Computed values

vdW-DF3-opt2 predicts that IrMo2Nb (space group Ama2) has a DOS near EF (about ±0.2 eV) of 1.078 states/eV per atom.
DFT-LDA predicts that V2Te (space group P4/nmm) has a DOS near EF (about ±0.2 eV) of 0.862 states/eV per atom.
HISS predicts that SnGa2CuSr (space group Imm2) has a DOS near EF (about ±0.2 eV) of 0.299 states/eV per atom.
DFT (PBEsol) gives GaAg2SrGe (space group I4mm) a DOS near EF (about ±0.2 eV) of 0.405 states/eV per atom, a G_Hill of 30.88 GPa, an aggregate Young's modulus Y (VRH) of 80.75 GPa, a C11 of 120.6 GPa, a C12 of 23.51 GPa and a C13 of 58.49 GPa.